First-principles data

compound	space group	method	energy of formation [eV/atom]
NbMoBe4 intermetallic	P-3m1, no. 164	DFT-r2SCAN	-0.28
ScZrSi2 (scandium zirconium silicide)	P21/m, no. 11	DFT-r2SCAN	-0.92